Computed values

crystal, case, method, remark, ⁶⁷Zn NQCC (C_Q) [MHz], quadrupole asymmetry parameter η
"gallium zinc oxide (amorphous, 2 Ga per 1 Zn)", "Zn atom (bonded to 5 O; 3.04 Å from the defect) at interstitial H (charge -1; as H on metal; nearest metals Ga at 1.7 Å, Ga at 1.8 Å, Zn at 2.7 Å, Zn at 3.0 Å and Ga at 3.1 Å)", r2SCAN, such values missed their lab check; a learned potential made the glass; usually not the lowest form at this charge, 39.5, 0.86